HSE06 on r2SCAN geometries predicts that an O atom (bonded to 2 In, 1 Ga and 1 Zn; 3.46 Å from the defect) at an O vacancy holding two H (charge +2; as one H on metal and a hydroxyl; the missing O was bonded to 3 In and 1 Ga; nearest metals Ga at 1.9 Å, In at 2.3 Å, In at 2.4 Å, In at 2.6 Å and In at 3.5 Å) in a-InGaZnO4 (low density, 5.53 g/cc) (remark: such values missed their lab check; a learned potential made the glass; includes a lasting rearrangement of the glass) has a quadrupole coupling C_Q of ¹⁷O of 2.02 MHz.